| crystal | symmetry | case | method | remark | substitution energy [eV] |
|---|---|---|---|---|---|
| Mo8 Ta1 Ti3 | Immm | substitutional tungsten impurity at the molybdenum site (next to 4 Mo, 1 Ta and 3 Ti), sublattice concentration 1/24 | vdW-DF2 | - | 0.12 |
| Al6 C3 N2 | R$\bar{3}$m | substitutional silicon impurity at the carbon site (4-fold site), sublattice concentration 1/12 | DFT-PBEsol | doubtful: it includes the strain energy of another functional's geometry | 4.12 |